tetragonal LuN2Y (#123) was studied in WC, where its ΔH_mix relative to YN (Fm-3m) and LuN (Fm-3m) equals 15.08 meV/atom.